{"formula": "Y2CdZrO6", "sg": "P21/c, #14", "xc": "MACE-MPA-0 (machine-learned potential)", "volume per atom [A^3/atom]": 14.2}
{"formula": "(11-20)-oriented aluminium oxide surface", "sg": "R-3, #148", "case": "9.6 Å thin film", "xc": "DFT-PBEsol", "average nearest-neighbor distance ⟨dNN⟩ [angstrom]": 1.824, "geometric slab thickness excluding atomic radii [angstrom]": 9.130, "shortest nearest-neighbor distance [angstrom]": 1.721}
{"formula": "HfNb3C4", "sg": "R-3m, #166", "case": "neutral C vacancy (VC) (next to 6 Nb), supercell size: 32 atoms", "xc": "DFT-PBEsol", "electronic density of states near the Fermi level (within about 0.4 eV) [states/eV per atom]": 0.321}
{"formula": "Zr2NbMoN4", "sg": "Pmm2, #25", "case": "neutral Nb vacancy (VNb), supercell size: 32 atoms", "xc": "DFT-r2SCAN", "electronic density of states near the Fermi level (within about 0.4 eV) [states/eV per atom]": 0.327}
{"formula": "(110)-oriented zinc-blende gallium monophosphide surface", "sg": "F-43m, #216", "case": "9.6 Å thin film", "xc": "SevenNet-l3i5 (machine-learned potential)", "surface energy [J m-2]": 0.67, "experiment": "surface energy = 1.9 J/m² (zinc-blende, (110) face)"}
{"formula": "(010)-oriented ordered In0.2Al0.8As0.8Sb0.2 surface", "sg": "Imm2, #44", "case": "4.1 Å thin film", "xc": "DFT (LDA)", "average nearest-neighbor distance ⟨dNN⟩ [angstrom]": 2.430, "geometric slab thickness excluding atomic radii [angstrom]": 3.136, "shortest nearest-neighbor distance [angstrom]": 2.375}
{"formula": "In2GaPAs2", "sg": "P3m1", "case": "neutral P-on-Ga antisite, 24-atom cell, from the pure elements", "xc": "PET-OMat-S (machine-learned potential)", "E_f [eV]": 1.82}
{"formula": "(010)-oriented ordered Si0.5Ge0.5 surface", "sg": "Cm, #8", "case": "d_slab = 3.9 Å, hydrogen termination", "xc": "DFT-PBEsol", "surface energy referenced to the bulk and molecular H2 [J m-2]": 0.254}
{"formula": "ordered InP0.75Sb0.25", "sg": "P-43m, #215", "xc": "DFT-r2SCAN", "bulk modulus B [GPa]": 61}
{"formula": "InTe", "sg": "I4/mcm", "case": "(101) surface, 10.8 Å film", "xc": "HSEsol", "ionisation energy [eV]": 4.38}
{"formula": "(110)-oriented chalcopyrite copper indium disulfide surface", "case": "3.9 Å thin film", "xc": "PBE+D4", "ionisation energy [eV]": 5.35, "experiment": "CuInS2 (I-42d): ionisation energy = 5.05 eV"}
{"formula": "ordered Hf0.5Ti0.5Si0.5Ge0.5", "sg": "Pmmm, #47", "xc": "LAK", "calculated energy band gap [eV]": 0.00}
{"formula": "Sc2AlN3", "sg": "P-3m1", "case": "neutral Al vacancy, 48-atom cell, from the pure elements", "xc": "DFT-r2SCAN", "remark": "doubtful: it includes the strain energy of another functional's geometry", "E_f [eV]": 8.54}
{"formula": "Mg3Sb2", "sg": "P-3m1", "xc": "DFT-PBEsol", "calculated electronic gap between occupied and empty levels [eV]": 0.066}
{"formula": "DyLaRu6B3C", "sg": "P-6m2, #187", "xc": "DFT-PBE", "total magnetic moment per atom [μB per atom]": 0.41}
{"formula": "BiSbSe2Te", "sg": "R3m", "case": "sheet, 2 layers", "xc": "RPBE+D3", "EA [eV]": 4.72}